First-principles data

Compound & System & Method & Remark & log10 of the reaction probability per gas-surface collision at 300 °C \\
\hline
the reaction MoO2Br2* → MoO2Br* + Br* on Mo(110) precovered with 14.3 Al per nm² & 1.12 nm² cell & harmonic transition-state theory on RPBE//rev-vdW-DF2 & may be too fast, as any rise to the separated fragments isn't counted & 0.0 \\